Computed values

compound & space group & method & electron-phonon resistivity at room temperature (SOC included) [uOhm cm] & electron MFP at room temperature, SOC included [nm] \\
\hline
HfInNSc & P-6m2 & phonons alone in PBEsol, at 300 K, with spin-orbit coupling & 12.48 & 17.8 \\
moncheite (PtTe$_{2}$) & - & phonons alone in PBEsol, at 300 K, with spin-orbit coupling & 20.89 & 9.2 \\